Calculated properties

According to DFT (PBEsol), PbSi2Ge3 [Cm, no. 8] (+0.75% biaxial strain in the (100) plane) has a distance from lead to the furthest atom in its first coordination sphere of 2.707 Å and an out-of-plane strain ε⊥ for the (100) orientation of -0.686 %.

At the DFT (PBE) level, MgPbGe2N4 [Cm, no. 8] (at 2.5 GPa) shows a distance from lead to the furthest atom in its first coordination sphere of 2.403 Å and a change in cell volume of -2.688 %.

According to rev-vdW-DF2, SnPbO2 [Cmc21] (+1.5% biaxial strain in the (001) plane) has a distance from lead to the furthest atom in its first coordination sphere of 2.540 Å and an out-of-plane strain ε⊥ for the (001) orientation of -1.230 %.

According to r2SCAN meta-GGA, BaPbHfZrO6 [Pmmm, no. 47] (-1% uniaxial strain along [010]) has a distance from lead to the furthest atom in its first coordination sphere of 2.959 Å and an average lateral strain of 0.278 %.

According to DFT (PBE), SrPbTi2O6 [Imm2] has a distance from lead to the furthest atom in its first coordination sphere of 3.221 Å.

At the r2SCAN meta-GGA level, PbSnSTe [Pmm2, no. 25] shows a distance from lead to the furthest atom in its first coordination sphere of 3.220 Å.

According to DFT (PBE), Ag2PbO2 [C2/c, no. 15] (+3% biaxial strain in the (001) plane) has a distance from lead to the furthest atom in its first coordination sphere of 2.492 Å and an out-of-plane strain ε⊥ for the (001) orientation of -2.676 %.

According to r2SCAN meta-GGA, BaPbSn2O6 [Amm2] has a distance from lead to the furthest atom in its first coordination sphere of 2.441 Å.

At the DFT (PBEsol) level, Pb2TiSnO6 [Pmm2, no. 25] shows a distance from lead to the furthest atom in its first coordination sphere of 2.874 Å.

According to DFT (PBEsol), Pb3Hg2Te5 [C2/m, no. 12] (+2.4% biaxial strain in the (100) plane) has a distance from lead to the furthest atom in its first coordination sphere of 3.216 Å and an out-of-plane strain ε⊥ for the (100) orientation of -3.013 %.

According to DFT (PBE), ZrPbSi2O8 [Pmmm] (at 2.5 GPa) has a distance from lead to the furthest atom in its first coordination sphere of 2.131 Å and a change in cell volume of -1.377 %.

According to DFT (PBE), PbRuO4 [Cmmm] (at 12 GPa) has a distance from lead to the furthest atom in its first coordination sphere of 2.163 Å and a change in cell volume of -7.293 %.